Task: estimate the r2SCAN+rVV10 result for Ge₂SiO₆ (P4₂/mnm).
Answer: ΔHf -2.2 eV/atom